Task: estimate the r²SCAN+rVV10 result for spinel FeGa<sub>2</sub>O<sub>4</sub> (remark: the magnetic order is undecided).
Answer: magnetic moment 0.0 μB per atom

Q: What does r²SCAN+rVV10 give for KNi<sub>2</sub>NbO<sub>6</sub> (potassium nickel niobium oxide) (P312)?
A: The magnetic moment is 0.0 μB per atom.

Task: estimate the r²SCAN+D3 result for ClHMgO (P6<sub>3</sub>mc).
Answer: magnetic moment 0.0 μB per atom

Task: estimate the DFT-r2SCAN result for CsAgTe (cesium silver telluride) (Pnma).
Answer: magnetic moment 0.0 μB per atom

Q: What does DFT-r2SCAN give for CdFe<sub>2</sub>O<sub>4</sub> (cadmium iron oxide) (R3m)?
A: The magnetic moment is 0.7 μB per atom.

Task: estimate the r²SCAN+rVV10 result for Ca2Eu3Br4F6 (I4mm) (remark: the magnetic order is undecided).
Answer: magnetic moment 1.4 μB per atom

Q: What does DFT-r2SCAN give for spinel CuNi<sub>2</sub>S<sub>4</sub>?
A: The magnetic moment is 0.1 μB per atom.

Q: What does DFT-r2SCAN give for RbBr<sub>3</sub> (rubidium bromide) (Pnma)?
A: The magnetic moment is 0.0 μB per atom.

Q: What does DFT-r2SCAN give for BCaH<sub>5</sub> (R3)?
A: The magnetic moment is 0.0 μB per atom.

Q: What does DFT-r2SCAN give for intermetallic Rh<sub>2</sub>CdPb<sub>2</sub> (P4/mbm)?
A: The magnetic moment is 0.0 μB per atom.

Q: What does DFT-r2SCAN give for CsBaAl<sub>2</sub>Si<sub>2</sub> (cesium barium aluminum silicide) (P-3m1)?
A: The magnetic moment is 0.0 μB per atom.

Task: estimate the DFT-PBEsol result for K<sub>2</sub>Pb<sub>2</sub>S<sub>3</sub> (potassium lead sulfide) (P2<sub>1</sub>/m).
Answer: magnetic moment 0.0 μB per atom

Q: What does DFT-HSE06 give for Cs<sub>2</sub>TlBiF<sub>6</sub> (cesium thallium bismuth fluoride) (Fm-3m)?
A: The magnetic moment is 0.0 μB per atom.

Q: What does DFT-r2SCAN give for chalcopyrite AgSe<sub>2</sub>Tl (I-42d)?
A: The magnetic moment is 0.0 μB per atom.

Q: What does DFT-r2SCAN give for LiRhTiO<sub>4</sub> (lithium rhodium titanium oxide) (Pmc2<sub>1</sub>)?
A: The magnetic moment is 0.0 μB per atom.

Task: estimate the DFT-PBE result for beta′-Mg<sub>7</sub>Y.
Answer: magnetic moment 0.0 μB per atom

Task: estimate the r²SCAN+U result for Co<sub>2</sub>GeLiO<sub>5</sub> (P-1).
Answer: magnetic moment 0.0 μB per atom

Q: What does DFT-r2SCAN give for tetragonal NaNbO<sub>3</sub> (P4/mbm)?
A: The magnetic moment is 0.0 μB per atom.

Q: What does r²SCAN+rVV10 give for SnBr4 (P21/c)?
A: The magnetic moment is 0.0 μB per atom.

Task: estimate the r²SCAN+U+rVV10 result for Cl<sub>2</sub>CoO<sub>2</sub>Sr<sub>2</sub> (I4/mmm).
Answer: magnetic moment 0.0 μB per atom

Q: What does r²SCAN+U give for SrMnHf<sub>2</sub>O<sub>6</sub> (strontium manganese hafnium oxide) (R3)?
A: The magnetic moment is 0.0 μB per atom.

Q: What does DFT-PBE give for BrGaTe (Pnnm)?
A: The magnetic moment is 0.0 μB per atom.

Q: What does DFT-r2SCAN give for WMoO4 (P-1)?
A: The magnetic moment is 0.0 μB per atom.

Q: What does DFT-PBE give for Ho2HfO4Br2 (Ccce) (remark: 4f moments left out)?
A: The magnetic moment is 0.0 μB per atom.

Q: What does r²SCAN+rVV10 give for Sm2ZnBi4 (P-4m2) (remark: 4f moments left out)?
A: The magnetic moment is 0.0 μB per atom.

Q: What does DFT-PBE give for Nb<sub>3</sub>Pd<sub>4</sub>Sb<sub>4</sub> (niobium palladium antimonide) (P-43m)?
A: The magnetic moment is 0.2 μB per atom.

Task: estimate the DFT-r2SCAN result for OsBr<sub>4</sub> (osmium bromide) (Cmmm).
Answer: magnetic moment 0.0 μB per atom

Task: estimate the DFT-PBE result for Rb2PdBr4 (P4/mmm).
Answer: magnetic moment 0.0 μB per atom

Task: estimate the DFT-PBE result for alpha-BaP<sub>2</sub>Zn<sub>2</sub>.
Answer: magnetic moment 0.0 μB per atom

Task: estimate the DFT-HSE06 result for BaPdO<sub>2</sub> (barium palladium oxide) (Cmcm).
Answer: magnetic moment 0.0 μB per atom

Task: estimate the DFT-PBE result for intermetallic YNi<sub>3</sub>Ga<sub>2</sub> (P6/mmm).
Answer: magnetic moment 0.0 μB per atom

Task: estimate the DFT-r2SCAN result for NaPt4Bi (F-43m).
Answer: magnetic moment 0.0 μB per atom